an isolated pair of neutral Tc and Re atoms (lowest electronic state found, relative to the separate atoms) was studied in scalar-relativistic r²SCAN (remark: not checked against measurements), where its potential energy of interaction with the atoms 0.8 Å apart equals 640.8 eV, its potential energy of interaction with the atoms 0.9 Å apart equals 375.6 eV and its potential energy of interaction with the atoms 1 Å apart equals 222.0 eV.